When Cu3Se2S (Cmcm) is calculated with DFT-r2SCAN, the r2SCAN BTE mean free path Λ50 at 50% thermal conductivity accumulation at 300 K is 9.6 nm and the 4-phonon to total scattering rate ratio for heat-carrying modes (phonon BTE, r2SCAN, 300 K) is 34.7 %.
When Ca2Ti3O8 (C2/m) is calculated with r²SCAN+rVV10, the magnetic moment per atom is 0.0 Bohr magnetons per atom.